Calculated properties

| Crystal | Space group | System | Functional | Remark | Result |
|---|---|---|---|---|---|
| AlV2 | I4/mmm, no. 139 | v(V)^0, 27-atom host supercell | hybrid DFT (HSE06) | - | electronic DOS in a window of about ±0.4 eV centered on the Fermi energy 0.480 states/eV per atom |
| NbTaSr2O7 | Amm2, no. 38 | - | DFT (r2SCAN) | - | theoretical band gap E_g 3.06 eV |
| InGa3AlAs3Sb2 | Cm | - | DFT (r2SCAN) | - | theoretical band gap E_g 0.00 eV |
| V2ZnMg3O8 | R-3m, no. 166 | - | DFT (r2SCAN) | - | density 4.213 g/cm³; avg. NN distance r_NN 1.891 Å; length of lattice vector a 5.919 Å; unit-cell parameter c 14.35 Å; Mg–neighbour distance averaged over the 6 closest atoms 2.074 Å; Zn–neighbour distance averaged over the 6 closest atoms 2.094 Å |
| TiRuRhZn | P4mm | neutral Zn-on-Ru antisite, 32-atom cell | hybrid DFT (HSE06) | - | electronic DOS in a window of about ±0.4 eV centered on the Fermi energy 0.300 states/eV per atom |
| BiPt12Mg3 | P4/mmm, no. 123 | Ni(Pt) (site 3 of 5), 1 in every 24 substituted | DFT (PBEsol) | - | electronic DOS in a window of about ±0.4 eV centered on the Fermi energy 0.688 states/eV per atom; near-E_F spin polarization -2.24 %; highest spin moment of any atom 0.281 μ_B |
| chalcopyrite copper indium telluride | - | Sc(Cu), 1 in every 8 substituted | hybrid DFT (HSE06) | doubtful: it includes the strain energy of another functional's geometry | substitution energy 0.22 eV |
| GaInS3 | P61, no. 169 | Si(Ga), 1 in every 6 substituted | PET-OMAD-S (machine-learned potential) | - | substitution energy 0.40 eV |
| Al2Au2Zr | P4/nmm, no. 129 | (1 0 0) surface plane, slab thickness = 6.1 Å | r²SCAN+SOC | doubtful: it includes the strain energy of another functional's geometry | surface formation energy 1.50 J m⁻² |
| GaCuSi2O6 | R3, no. 146 | V(O)^0 (next to 1 Ga and 2 Si), 40-atom host supercell, chemical potentials taken from the elemental phases | hybrid DFT (HSE06) | doubtful: it includes the strain energy of another functional's geometry | ΔE_f 4.92 eV |
| IrLi8O6 | R-3, no. 148 | P(O), 8.33% P doping | DFT (PBEsol) | - | electronic DOS in a window of about ±0.4 eV centered on the Fermi energy 0.294 states/eV per atom; near-E_F spin polarization 13.71 %; total spin moment m_s of the cell 0.995 μ_B; highest spin moment of any atom 0.340 μ_B |
| full-Heusler Co2MnSb | - | - | SevenNet-0 (machine-learned potential) | - | average volume per atom 13.6 Å^3/atom |